Calculated properties

interstitial H at the Σ3 (111)[1-10] symmetric tilt grain boundary in CsCl-type IrAl, one solute atom per 0.62 nm² / PBEsol (remark: not checked against measurements) / segregation energy for the energetically preferred site, interstitial solute in bulk IrAl as reference (negative = stable segregation) -1.52 eV